formula	space group	case	theory	remark	surface energy σ [J/m²]
Pd20Sb7	R-3	(11-23) surface	r²SCAN+rVV10	-	1.49
In2SeS2	P61	(10-11) surface	r2SCAN	-	0.39
CdNi2O4	I41/amd	(103) surface	r²SCAN+U+rVV10	may be polar	1.36
(001) NpAs₂ surface	P4/nmm	-	r²SCAN+rVV10	-	0.97
(101̄4) DyZnPO surface	R3̄m	-	r2SCAN	-	0.70
(210) ErPdP surface	Pnma	-	r2SCAN	-	1.08
(303̄1) YPt₅ surface	P6/mmm	-	r2SCAN	-	1.63
Bi3PtO7	C2221	(110) surface	r²SCAN+rVV10	-	0.97
(150) ThAuAl₂ surface	Cmcm	-	r2SCAN	-	1.43
(010) orthorhombic CaZrO₃ surface	Pnma	-	r²SCAN+rVV10	-	1.48
(112̄0) Ti₃Ir₃Al₂ surface	R3̄m	-	r2SCAN	perhaps lowered by a distortion	1.32
Hf3TiV8	Cm	(111) surface	r2SCAN	-	2.19
(120) wurtzite-stannite Ag₂HgSnSe₄ surface	-	-	PBEsol	-	0.17
(101) Ca₂Fe₇O₁₁ surface	C2/m	-	r²SCAN+rVV10	-	1.82
(103) CuAg₅ surface	P4/mmm	-	r2SCAN	-	0.98
(110) Y₂Cu₂Cd surface	P4/mbm	-	r2SCAN	-	1.29
(202̄5) Ca₂Al₃Ge surface	R3̄m	-	r2SCAN	-	0.94
(101) MgCuZn surface	Imma	-	r2SCAN	-	1.37
MgBeO2	Pna21	(210) surface	r2SCAN	-	1.40
(110) LiCuGa₂Se₄ surface	I4̄	-	r2SCAN	-	0.44
(010) Fe₅Sn surface	C2/m	-	r2SCAN	-	1.84
(001) Na₂PO₃ surface	C2/m	-	r2SCAN	-	0.41
(210) ZrTi₂Ga₅ surface	P4/mbm	-	r²SCAN+rVV10	-	1.79
B2 IrAl	Pm-3m	(221) surface	r2SCAN	-	2.42